optB88-vdW predicts that Zr3Se2Te4 [No. 164] has a density of states within about 0.2 eV of the Fermi level of 0.295 states/eV per atom, a shear modulus (Hill average) of 18.97 GPa, a Young's modulus (Hill average) of 46.73 GPa, an elastic constant C11 of 82.17 GPa, an elastic constant C12 of 17.73 GPa and an elastic constant C13 of 11.62 GPa.
DFT (r2SCAN) predicts that TaTiRu2 [P4/mmm] has a density of states within about 0.2 eV of the Fermi level of 0.944 states/eV per atom and a mean Fermi velocity of 3.280 10⁵ m/s.
DFT-PBEsol gives In4BNP4 [No. 160] (in the Ga4BNP4 lattice) a density of states within about 0.2 eV of the Fermi level of 0.083 states/eV per atom.
hybrid DFT (HSE06) gives Mo3Au [Pm-3n] a density of states within about 0.2 eV of the Fermi level of 0.533 states/eV per atom, a shear modulus (Hill average) of 54.31 GPa, a Young's modulus (Hill average) of 152.7 GPa, an elastic constant C11 of 489.6 GPa, an elastic constant C12 of 162.0 GPa and an elastic constant C44 of 20.14 GPa.
PBEsol+SOC predicts that EuAgSeF [No. 129] (remark: doubtful: the average over energy may be far from the value at the Fermi level itself, and can even change the other way) has a density of states within about 0.2 eV of the Fermi level of 1.323 states/eV per atom.
DFT (LDA) predicts that Cu2BiMnSe4 [No. 121] (in the Cu2InMnSe4 lattice) has a density of states within about 0.2 eV of the Fermi level of 0.371 states/eV per atom, a spin polarisation near the Fermi level of 83.07 % and a largest spin moment on one atom of 3.674 μB.
DFT (r2SCAN) gives WSnS3Se [No. 6] a density of states within about 0.2 eV of the Fermi level of 0.230 states/eV per atom.
rSCAN gives ZrTaNi2Ge4 [No. 99] a density of states within about 0.2 eV of the Fermi level of 0.745 states/eV per atom.
hybrid DFT (HSE06) gives SnCd2STe2 [No. 164] (in the SnGe2STe2 lattice) a density of states within about 0.2 eV of the Fermi level of 0.117 states/eV per atom.
DFT-PBEsol gives HfZr3Ni2Ge2Si2 [No. 8] a density of states within about 0.2 eV of the Fermi level of 0.573 states/eV per atom.
DFT (LDA) predicts that Ta4Pd3Au [No. 6] (+1% equibiaxial strain in (100), other strain components zero) has a density of states within about 0.2 eV of the Fermi level of 0.700 states/eV per atom.
DFT-PBEsol predicts that LaGa2Sb [No. 123] has a density of states within about 0.2 eV of the Fermi level of 0.409 states/eV per atom.
hybrid DFT (HSE06) predicts that SrPtSn2Ge [I4mm] has a density of states within about 0.2 eV of the Fermi level of 0.219 states/eV per atom, a shear modulus (Hill average) of 35.90 GPa, a Young's modulus (Hill average) of 92.95 GPa, an elastic constant C11 of 124.5 GPa, an elastic constant C12 of 40.31 GPa and an elastic constant C13 of 56.20 GPa.
DFT (r2SCAN) gives TiCo2Ni [I-4m2] (remark: doubtful) a density of states within about 0.2 eV of the Fermi level of 0.663 states/eV per atom, a mean Fermi velocity of 3.288 10⁵ m/s, a spin polarisation near the Fermi level of -47.99 % and a largest spin moment on one atom of 1.657 μB.
DFT-PBEsol predicts that Ru2Nb2C3 [No. 12] has a density of states within about 0.2 eV of the Fermi level of 0.368 states/eV per atom.
hybrid DFT (HSE06) predicts that Pt3Se [No. 63] (P = 12 GPa) (remark: doubtful: it relaxed to a cell whose proportions differ from the given one's by over 8%) has a density of states within about 0.2 eV of the Fermi level of 0.293 states/eV per atom.